Computed values

[r2SCAN meta-GGA] GeSbV6 (Pm-3): plasma energy ħω_p = 2.85 eV, √⟨v_F²⟩ = 2.09 ×10⁵ m/s, resistivity–mean free path product (ρλ) = 14.4 ×10⁻¹⁶ Ω m²
[r2SCAN meta-GGA] Au12CrZn3 (P4/mmm): plasma energy ħω_p = 6.31 eV, √⟨v_F²⟩ = 9.02 ×10⁵ m/s, resistivity–mean free path product (ρλ) = 11.7 ×10⁻¹⁶ Ω m², lowest Drude plasma frequency = 6.03 eV, ħω_p (max) = 6.44 eV, product of bulk resistivity and mean free path (ρ0λ) along the optimal axis = 11.3 ×10⁻¹⁶ Ω m²
[r2SCAN meta-GGA] Ge2Ni9Sc (P4/mmm): plasma energy ħω_p = 2.61 eV, √⟨v_F²⟩ = 2.26 ×10⁵ m/s, resistivity–mean free path product (ρλ) = 19.3 ×10⁻¹⁶ Ω m², lowest Drude plasma frequency = 2.41 eV, ħω_p (max) = 2.71 eV, product of bulk resistivity and mean free path (ρ0λ) along the optimal axis = 17.5 ×10⁻¹⁶ Ω m²
[r2SCAN meta-GGA] La2MnIr3 (R-3m): plasma energy ħω_p = 2.94 eV, √⟨v_F²⟩ = 3.14 ×10⁵ m/s, resistivity–mean free path product (ρλ) = 19.7 ×10⁻¹⁶ Ω m², lowest Drude plasma frequency = 2.80 eV, ħω_p (max) = 3.20 eV, product of bulk resistivity and mean free path (ρ0λ) along the optimal axis = 17.9 ×10⁻¹⁶ Ω m²
[r2SCAN meta-GGA] BMgNi3 (Pm-3m): plasma energy ħω_p = 3.94 eV, √⟨v_F²⟩ = 3.23 ×10⁵ m/s, resistivity–mean free path product (ρλ) = 12.3 ×10⁻¹⁶ Ω m², transport spin polarization = 45 %
[r2SCAN meta-GGA] Ca3Ge2In3Zn (P-62m): plasma energy ħω_p = 3.34 eV, √⟨v_F²⟩ = 5.61 ×10⁵ m/s, resistivity–mean free path product (ρλ) = 27.1 ×10⁻¹⁶ Ω m², lowest Drude plasma frequency = 3.31 eV, ħω_p (max) = 3.40 eV, product of bulk resistivity and mean free path (ρ0λ) along the optimal axis = 26.1 ×10⁻¹⁶ Ω m²
[r2SCAN meta-GGA] Ru2Ta3V (Cmmm): plasma energy ħω_p = 3.01 eV, √⟨v_F²⟩ = 3.38 ×10⁵ m/s, resistivity–mean free path product (ρλ) = 20.8 ×10⁻¹⁶ Ω m², lowest Drude plasma frequency = 2.92 eV, ħω_p (max) = 3.13 eV, product of bulk resistivity and mean free path (ρ0λ) along the optimal axis = 19.2 ×10⁻¹⁶ Ω m²
[r2SCAN meta-GGA] Ge4La3Zn4 (C2/m): plasma energy ħω_p = 2.82 eV, √⟨v_F²⟩ = 4.93 ×10⁵ m/s, resistivity–mean free path product (ρλ) = 32.4 ×10⁻¹⁶ Ω m², lowest Drude plasma frequency = 2.17 eV, ħω_p (max) = 3.43 eV, product of bulk resistivity and mean free path (ρ0λ) along the optimal axis = 22.8 ×10⁻¹⁶ Ω m²
[r2SCAN meta-GGA] Nb3Ru4Zr (Pmmm): plasma energy ħω_p = 5.09 eV, √⟨v_F²⟩ = 3.95 ×10⁵ m/s, resistivity–mean free path product (ρλ) = 8.41 ×10⁻¹⁶ Ω m², lowest Drude plasma frequency = 4.27 eV, ħω_p (max) = 5.53 eV, product of bulk resistivity and mean free path (ρ0λ) along the optimal axis = 7.21 ×10⁻¹⁶ Ω m²
[r2SCAN meta-GGA] Y2Sc2Si2C (I4/mmm): plasma energy ħω_p = 1.16 eV, √⟨v_F²⟩ = 4.52 ×10⁵ m/s, resistivity–mean free path product (ρλ) = 181 ×10⁻¹⁶ Ω m², lowest Drude plasma frequency = 0.92 eV, ħω_p (max) = 1.53 eV, product of bulk resistivity and mean free path (ρ0λ) along the optimal axis = 115 ×10⁻¹⁶ Ω m²
[r2SCAN meta-GGA] Ni10P3Zn (P-3m1): plasma energy ħω_p = 1.51 eV, √⟨v_F²⟩ = 1.41 ×10⁵ m/s, resistivity–mean free path product (ρλ) = 33.3 ×10⁻¹⁶ Ω m², lowest Drude plasma frequency = 1.47 eV, ħω_p (max) = 1.53 eV, product of bulk resistivity and mean free path (ρ0λ) along the optimal axis = 32.2 ×10⁻¹⁶ Ω m²
[r2SCAN meta-GGA] AuCu2Pt (Cmmm): plasma energy ħω_p = 6.32 eV, √⟨v_F²⟩ = 8.63 ×10⁵ m/s, resistivity–mean free path product (ρλ) = 10.9 ×10⁻¹⁶ Ω m², lowest Drude plasma frequency = 6.08 eV, ħω_p (max) = 6.56 eV, product of bulk resistivity and mean free path (ρ0λ) along the optimal axis = 10.2 ×10⁻¹⁶ Ω m²
[r2SCAN meta-GGA] ordered CaIn1.5Ga0.5 (P3m1): plasma energy ħω_p = 1.97 eV, √⟨v_F²⟩ = 5.39 ×10⁵ m/s, resistivity–mean free path product (ρλ) = 72.6 ×10⁻¹⁶ Ω m², lowest Drude plasma frequency = 1.39 eV, ħω_p (max) = 2.20 eV, product of bulk resistivity and mean free path (ρ0λ) along the optimal axis = 58.4 ×10⁻¹⁶ Ω m²
[r2SCAN meta-GGA] MoTa2V (Fm-3m): plasma energy ħω_p = 4.98 eV, √⟨v_F²⟩ = 4.47 ×10⁵ m/s, resistivity–mean free path product (ρλ) = 9.96 ×10⁻¹⁶ Ω m²
[r2SCAN meta-GGA] CaIr3Ni2 (P6/mmm): plasma energy ħω_p = 4.89 eV, √⟨v_F²⟩ = 4.02 ×10⁵ m/s, resistivity–mean free path product (ρλ) = 9.12 ×10⁻¹⁶ Ω m², lowest Drude plasma frequency = 4.05 eV, ħω_p (max) = 5.26 eV, product of bulk resistivity and mean free path (ρ0λ) along the optimal axis = 8.36 ×10⁻¹⁶ Ω m²
[r2SCAN meta-GGA] CuGaMgSc (F-43m): plasma energy ħω_p = 5.52 eV, √⟨v_F²⟩ = 7.96 ×10⁵ m/s, resistivity–mean free path product (ρλ) = 12.9 ×10⁻¹⁶ Ω m²
[r2SCAN+rVV10] Ba4Bi4Ge (P4_2/nmc): plasma energy ħω_p = 0.62 eV, √⟨v_F²⟩ = 2.12 ×10⁵ m/s, resistivity–mean free path product (ρλ) = 299 ×10⁻¹⁶ Ω m², lowest Drude plasma frequency = 0.39 eV, ħω_p (max) = 0.70 eV, product of bulk resistivity and mean free path (ρ0λ) along the optimal axis = 238 ×10⁻¹⁶ Ω m²
[r2SCAN meta-GGA] BaGe2Rh2 (P2_1/c): plasma energy ħω_p = 2.22 eV, √⟨v_F²⟩ = 3.46 ×10⁵ m/s, resistivity–mean free path product (ρλ) = 36.3 ×10⁻¹⁶ Ω m², lowest Drude plasma frequency = 1.47 eV, ħω_p (max) = 3.17 eV, product of bulk resistivity and mean free path (ρ0λ) along the optimal axis = 18.8 ×10⁻¹⁶ Ω m²
[r2SCAN meta-GGA] AlHf2Rh2 (Immm): plasma energy ħω_p = 4.27 eV, √⟨v_F²⟩ = 4.10 ×10⁵ m/s, resistivity–mean free path product (ρλ) = 13.3 ×10⁻¹⁶ Ω m², lowest Drude plasma frequency = 2.93 eV, ħω_p (max) = 5.62 eV, product of bulk resistivity and mean free path (ρ0λ) along the optimal axis = 8.53 ×10⁻¹⁶ Ω m²
[r2SCAN meta-GGA] NiPdTe3 (Cmc2_1): plasma energy ħω_p = 3.33 eV, √⟨v_F²⟩ = 4.35 ×10⁵ m/s, resistivity–mean free path product (ρλ) = 20.7 ×10⁻¹⁶ Ω m², lowest Drude plasma frequency = 2.69 eV, ħω_p (max) = 3.88 eV, product of bulk resistivity and mean free path (ρ0λ) along the optimal axis = 15.8 ×10⁻¹⁶ Ω m²
[r2SCAN meta-GGA] BSc5Se4 (I4/m): plasma energy ħω_p = 3.59 eV, √⟨v_F²⟩ = 5.09 ×10⁵ m/s, resistivity–mean free path product (ρλ) = 19.7 ×10⁻¹⁶ Ω m², lowest Drude plasma frequency = 3.31 eV, ħω_p (max) = 4.09 eV, product of bulk resistivity and mean free path (ρ0λ) along the optimal axis = 16.3 ×10⁻¹⁶ Ω m²
[r2SCAN+rVV10] InSbSn (R3m): plasma energy ħω_p = 5.16 eV, √⟨v_F²⟩ = 8.49 ×10⁵ m/s, resistivity–mean free path product (ρλ) = 16.7 ×10⁻¹⁶ Ω m², lowest Drude plasma frequency = 5.02 eV, ħω_p (max) = 5.45 eV, product of bulk resistivity and mean free path (ρ0λ) along the optimal axis = 14.6 ×10⁻¹⁶ Ω m²
[r2SCAN meta-GGA] Ag8MgSn2 (C2/m): plasma energy ħω_p = 5.78 eV, √⟨v_F²⟩ = 9.32 ×10⁵ m/s, resistivity–mean free path product (ρλ) = 14.9 ×10⁻¹⁶ Ω m², lowest Drude plasma frequency = 5.48 eV, ħω_p (max) = 6.05 eV, product of bulk resistivity and mean free path (ρ0λ) along the optimal axis = 14.3 ×10⁻¹⁶ Ω m²
[r2SCAN meta-GGA] Ag14InMg (Amm2): plasma energy ħω_p = 6.92 eV, √⟨v_F²⟩ = 10.6 ×10⁵ m/s, resistivity–mean free path product (ρλ) = 11.9 ×10⁻¹⁶ Ω m², lowest Drude plasma frequency = 6.73 eV, ħω_p (max) = 7.05 eV, product of bulk resistivity and mean free path (ρ0λ) along the optimal axis = 11.7 ×10⁻¹⁶ Ω m²
[r2SCAN meta-GGA] Sc5O (C2/c): plasma energy ħω_p = 1.37 eV, √⟨v_F²⟩ = 1.39 ×10⁵ m/s, resistivity–mean free path product (ρλ) = 38.9 ×10⁻¹⁶ Ω m², lowest Drude plasma frequency = 1.16 eV, ħω_p (max) = 1.61 eV, product of bulk resistivity and mean free path (ρ0λ) along the optimal axis = 29.3 ×10⁻¹⁶ Ω m²
[r2SCAN meta-GGA] Ga9Pd4Sc11 (Cmmm): plasma energy ħω_p = 2.78 eV, √⟨v_F²⟩ = 3.30 ×10⁵ m/s, resistivity–mean free path product (ρλ) = 24.1 ×10⁻¹⁶ Ω m², lowest Drude plasma frequency = 1.60 eV, ħω_p (max) = 4.04 eV, product of bulk resistivity and mean free path (ρ0λ) along the optimal axis = 13.1 ×10⁻¹⁶ Ω m²
[r2SCAN meta-GGA] CoHfTa (Ima2): plasma energy ħω_p = 2.58 eV, √⟨v_F²⟩ = 2.12 ×10⁵ m/s, resistivity–mean free path product (ρλ) = 17.7 ×10⁻¹⁶ Ω m², lowest Drude plasma frequency = 2.20 eV, ħω_p (max) = 2.81 eV, product of bulk resistivity and mean free path (ρ0λ) along the optimal axis = 14.9 ×10⁻¹⁶ Ω m²
[r2SCAN+rVV10] PtS5Ta2 (Cmcm): plasma energy ħω_p = 0.57 eV, √⟨v_F²⟩ = 1.60 ×10⁵ m/s, resistivity–mean free path product (ρλ) = 271 ×10⁻¹⁶ Ω m², lowest Drude plasma frequency = 0.14 eV, ħω_p (max) = 0.89 eV, product of bulk resistivity and mean free path (ρ0λ) along the optimal axis = 118 ×10⁻¹⁶ Ω m²
[r2SCAN meta-GGA] YNiCu3 (Cmcm): plasma energy ħω_p = 3.95 eV, √⟨v_F²⟩ = 3.98 ×10⁵ m/s, resistivity–mean free path product (ρλ) = 13.6 ×10⁻¹⁶ Ω m², lowest Drude plasma frequency = 3.52 eV, ħω_p (max) = 4.38 eV, product of bulk resistivity and mean free path (ρ0λ) along the optimal axis = 11.8 ×10⁻¹⁶ Ω m²
[r2SCAN meta-GGA] FeGaMo (P-62m): plasma energy ħω_p = 1.92 eV, √⟨v_F²⟩ = 2.06 ×10⁵ m/s, resistivity–mean free path product (ρλ) = 29.5 ×10⁻¹⁶ Ω m², lowest Drude plasma frequency = 1.84 eV, ħω_p (max) = 2.06 eV, product of bulk resistivity and mean free path (ρ0λ) along the optimal axis = 24.3 ×10⁻¹⁶ Ω m²
[r2SCAN meta-GGA] PtSe2Ti6 (P-62m): plasma energy ħω_p = 2.74 eV, √⟨v_F²⟩ = 3.16 ×10⁵ m/s, resistivity–mean free path product (ρλ) = 21.3 ×10⁻¹⁶ Ω m², lowest Drude plasma frequency = 1.62 eV, ħω_p (max) = 4.16 eV, product of bulk resistivity and mean free path (ρ0λ) along the optimal axis = 9.60 ×10⁻¹⁶ Ω m²
[r2SCAN meta-GGA] CaPt8Sc3 (R3m): plasma energy ħω_p = 3.37 eV, √⟨v_F²⟩ = 3.74 ×10⁵ m/s, resistivity–mean free path product (ρλ) = 17.7 ×10⁻¹⁶ Ω m², lowest Drude plasma frequency = 3.32 eV, ħω_p (max) = 3.47 eV, product of bulk resistivity and mean free path (ρ0λ) along the optimal axis = 16.7 ×10⁻¹⁶ Ω m²